{"compound": "calcite-type SrCO3", "space_group": "R-3c", "method": "HSE06", "calculated band gap [eV]": 6.50}